optB88-vdW//rev-vdW-DF2 predicts that MoCl₄* + SiI₃* -> MoCl₃* + SiClI₃* on Si-terminated tetragonal MoSi₂ (112) (remark: this method puts whole depositions too far uphill; an adsorbate has partly split) has a reaction energy at infinite separation of the adsorbed species of -1.61 eV.

optB88-vdW//rev-vdW-DF2 gives hexagonal Cl3 Zr1 in P6₃/mcm (remark: has imaginary modes; open d shells are described poorly without a U; only collinear orders in a small cell were searched) a total magnetic moment per formula unit of 0.14 μ_B and a maximum local moment m_max of 0.11 μ_B.

r2SCAN ΔSCF gives a vacancy of Hf next to interstitial H in HfZrO4 in Pc (polar orthorhombic phase, Hf and Zr in alternate (001) planes, charge -1, atom: O with 1 O at 1.48 Å, 1 Hf at 2.13 Å and 2 Zr at 2.26 to 2.76 Å, 2.1 Å from the defect) (remark: such values missed their lab check) an O 1s binding energy shift with respect to the corresponding site in the pristine bulk of 1.97 eV, an O 1s XPS chemical shift vs. the mean of all oxygen sites in the defect-free crystal of 1.75 eV, an initial-state term of ΔEB(O 1s) (defective minus perfect crystal, same site) of 1.92 eV and a core-hole screening component of the oxygen 1s XPS chemical shift vs. the same crystallographic site in the defect-free crystal of 0.05 eV.

DFT (PBEsol) gives the band of the bend of OH bonded to Si (mixed with the Si-O stretch of OH bonded to Si; motion of the slab's own bonds; the 2nd highest in wavenumber of 4 such; one mode per cell) at the reacting site before the step O-H* + Hf(NEtMe)4 → O-Hf(NEtMe)3* + HNEtMe on amorphous SiO₂ slab bearing 4.1 OH per square nanometer of surface (simulation cell of 1.5 nm²) (remark: not checked against measurements; one small patch, and a learned potential made the glass) an IR intensity per cell from the dynamic dipole normal to the surface of 0.0 km/mol.